Calculated properties

| Crystal | System | Theory | Remark | min E_seg vs. interstitial solute in bulk Ag (E_seg < 0: segregation favored) [eV] |
|---|---|---|---|---|
| C segregated at the Σ5 (210)[001] symmetric tilt grain boundary in fcc Ag | one impurity atom per 0.75 nm² | r2SCAN | this method missed its lab check | -0.34 |